Simulation summary

crystal & symmetry & system & method & remark & result \\
\hline
LiAlSiGeO$_{6}$ & #3 & +1% (010) biaxial strain & rigid-ion Morse (force field) & - & atomic volume 14 A^3/atom \\
NaTl$_{2}$TaSe$_{4}$ & #121 & - & rVV10 & doubtful & hole eff. mass (directional harmonic avg.) 0.466 mₑ \\
SrAu$_{3}$Al$_{2}$ & #191 & - & r²SCAN+SOC & doubtful & average DOS within approximately ±0.2 eV of the Fermi level 0.363 states/eV per atom \\
Fe$_{3}$In & #225 & - & WC & - & heat of formation 0.2 eV per atom \\